[r²SCAN+rVV10] 1T-ferrous chloride (P-3m1, #164): mass density = 3.33 g cm⁻³, energy above the lowest-energy combination of other phases = -96 meV per atom, cohesive energy = 3.66 eV/atom; vs lab value: FeCl2 (R-3m): cohesive energy 3.47 eV per atom (heats of formation); FeCl2 (lawrencite, R-3m): density 3.212 g/cm³ (X-ray)